Calculated properties

CdPtF6 in R-3 | LDA | computed maximum gap around the Fermi energy 1.913 eV | computed gap between the highest occupied and lowest unoccupied levels 1.913 eV
MgPbSSe in R3m, Cl_S, 1 in 7 | PBE | computed maximum gap around the Fermi energy 0.773 eV | computed gap between the highest occupied and lowest unoccupied levels 0.000 eV
InGaPAs in R3m, neutral P_Ga, 28-atom cell | PBE+D3(BJ) | computed maximum gap around the Fermi energy 0.229 eV | computed gap between the highest occupied and lowest unoccupied levels 0.229 eV
LuTlPI, S_I in a sheet, 25% S | HSE06 | computed maximum gap around the Fermi energy 2.579 eV | computed gap between the highest occupied and lowest unoccupied levels 0.000 eV
B3 titanium carbide, B_C, 1 in 16 | HSE03 | computed maximum gap around the Fermi energy 0.400 eV | computed gap between the highest occupied and lowest unoccupied levels 0.000 eV
cubic strontium fluoride in Fm-3m, Ag_Sr, 1 in 8 | r2SCAN | computed maximum gap around the Fermi energy 4.862 eV | computed gap between the highest occupied and lowest unoccupied levels 0.985 eV
InAlN2 in P3m1, Cd substituting for In (site 2 of 2), 1 in 8 | r2SCAN | computed maximum gap around the Fermi energy 1.019 eV | computed gap between the highest occupied and lowest unoccupied levels 0.000 eV; vs measured: Al0.5In0.5N (alloy, wurtzite, P63mc): optical gap = 2.56 eV (film, sputtered on sapphire, degenerate n-type 10^20-10^21 cm-3, Burstein-Moss shifted)
ordered Ge2.5Si0.5N4 in F-43m | TPSS | computed maximum gap around the Fermi energy 2.074 eV | computed gap between the highest occupied and lowest unoccupied levels 2.074 eV
ordered Ga0.5In1.5O3 in R3, Si_In (site 2 of 3), 1 in 12 | r2SCAN | computed maximum gap around the Fermi energy 1.885 eV | computed gap between the highest occupied and lowest unoccupied levels 0.000 eV
ordered SnS0.5Se0.5 in Pmn21, neutral S_Se, 32-atom cell | r2SCAN+rVV10 | computed maximum gap around the Fermi energy 0.954 eV | computed gap between the highest occupied and lowest unoccupied levels 0.954 eV
ordered Ge0.3Si0.7 in R3m | MS2 | computed maximum gap around the Fermi energy 0.986 eV | computed gap between the highest occupied and lowest unoccupied levels 0.986 eV; vs measured: Ge0.3Si0.7 (alloy, amorphous): optical gap = 1.5 eV (film, hydrogenated (a-Si1-xGex:H))
ferroelectric orthorhombic hafnium oxide, Zr_Hf, 12.5% Zr | HSE06@PBE | computed maximum gap around the Fermi energy 6.154 eV | computed gap between the highest occupied and lowest unoccupied levels 6.154 eV; vs measured: undoped HfO2 (amorphous): band gap = 5.7 eV (electron energy loss spectroscopy)
lithium chromium oxide (LiCr3O8) in Pnnm | HSE03 (remark: not the ground state) | computed maximum gap around the Fermi energy 2.555 eV | computed gap between the highest occupied and lowest unoccupied levels 2.555 eV | largest local magnetic moment (spin contribution) 2.392 Bohr magnetons
tetragonal zirconia, neutral Zr_i, 24-atom cell | HSE06@PBE | computed maximum gap around the Fermi energy 3.208 eV | computed gap between the highest occupied and lowest unoccupied levels 1.615 eV; vs measured: undoped ZrO2 (tetragonal, P42/nmc): band gap = 5.8 eV
HfSnSi2O8 in Cmm2, neutral Va_O (site 4 of 4), 24-atom cell | HSE06@PBE | computed maximum gap around the Fermi energy 2.417 eV | computed gap between the highest occupied and lowest unoccupied levels 2.417 eV
theta-Al2O3 in C2/m | HSE06@PBE | computed maximum gap around the Fermi energy 6.465 eV | computed gap between the highest occupied and lowest unoccupied levels 6.465 eV; vs measured: band gap = 7.4 eV (θ)
rhombohedral aluminum carbide in R-3m, Ge_Al (site 1 of 2), 1 in 16 | PBE | computed maximum gap around the Fermi energy 1.447 eV | computed gap between the highest occupied and lowest unoccupied levels 0.000 eV; vs measured: undoped Al4C3 (R-3m): band gap = 3.0 eV (approximate value)
SiS2-type beryllium bromide, neutral Be_i, 30-atom cell | HSE06@PBE | computed maximum gap around the Fermi energy 4.714 eV | computed gap between the highest occupied and lowest unoccupied levels 4.714 eV
germanium nitride in P31c, neutral Va_N (site 3 of 4), 28-atom cell | BLYP (remark: doubtful) | computed maximum gap around the Fermi energy 0.641 eV
ZnS in Cm, neutral S vacancy (site 5 of 5), 30-atom cell | HSE06@PBE | computed maximum gap around the Fermi energy 2.913 eV | computed gap between the highest occupied and lowest unoccupied levels 2.913 eV; vs measured: undoped ZnS (phase not stated): band gap = 3.7 eV (298 K)
2H-tungsten disulfide in P63/mmc, neutral Va_S, under +2.4% of biaxial strain in the (0001) plane, 24-atom cell | r2SCAN+D3(BJ) | computed maximum gap around the Fermi energy 0.316 eV | computed gap between the highest occupied and lowest unoccupied levels 0.316 eV; vs measured: undoped WS2 (2H, P63/mmc): band gap = 1.3 eV (indirect)
α-cristobalite SiO2 in P41212 | PBEsol | computed maximum gap around the Fermi energy 5.551 eV | computed gap between the highest occupied and lowest unoccupied levels 5.551 eV; vs measured: SiO2 (phase not stated): band gap = 9.0 eV (300 K)
zirconium(IV) nitride in I41/amd | r2SCANh | computed maximum gap around the Fermi energy 1.607 eV | computed gap between the highest occupied and lowest unoccupied levels 1.607 eV; vs measured: Zr3N4 (phase not stated): band gap = 2.2 eV (approximate value)
PbHgS2 in R3m, As substituting for S (3-fold site), 7.14% As | r2SCAN | computed maximum gap around the Fermi energy 0.850 eV | computed gap between the highest occupied and lowest unoccupied levels 0.000 eV
willemite-II silicon nitride in I-43d, Ge_Si, 1 in 12 | rSCAN | computed maximum gap around the Fermi energy 4.285 eV | computed gap between the highest occupied and lowest unoccupied levels 4.285 eV; vs measured: undoped Si3N4 (amorphous): band gap = 5.0 eV (approximate value)
W2Mo2Se7Te in P3m1, neutral Se vacancy (site 5 of 7), 36-atom cell | HSE06@PBE | computed maximum gap around the Fermi energy 1.171 eV | computed gap between the highest occupied and lowest unoccupied levels 1.171 eV
ordered W0.75Mo0.25Se2 in P-6m2, I_Se (site 2 of 4), 1 in 32 | LDA (remark: doubtful) | computed maximum gap around the Fermi energy 0.545 eV
MgZnO2 in P3m1, F substituting for O (site 6 of 6), 1 in 18 | PBEsol | computed maximum gap around the Fermi energy 1.023 eV | computed gap between the highest occupied and lowest unoccupied levels 0.000 eV; vs measured: Mg0.5Zn0.5O (alloy): band gap = 4.5 eV (film, metastable solid solution)
In5Ga3Se5S3 in P1, neutral Va_Ga (site 1 of 3), 32-atom cell | MS2 (remark: doubtful: the moment doesn't fit the electron count, so bands are partly filled on this k-mesh) | computed maximum gap around the Fermi energy 0.528 eV | computed gap between the highest occupied and lowest unoccupied levels 0.000 eV
lanthanum lutetium yttrium oxide (La2LuYO6) in Pm | HSE06 | computed maximum gap around the Fermi energy 5.497 eV | computed gap between the highest occupied and lowest unoccupied levels 5.497 eV
rutile-type manganese(II) fluoride, neutral Va_F, 24-atom cell | PBEsol | computed maximum gap around the Fermi energy 0.567 eV | computed gap between the highest occupied and lowest unoccupied levels 0.221 eV; vs measured: undoped MnF2 (rutile, P42/mnm): band gap = 9.0 eV
Ge3SiO8 in C2/m | PBE+D3(BJ) | computed maximum gap around the Fermi energy 1.899 eV | computed gap between the highest occupied and lowest unoccupied levels 1.899 eV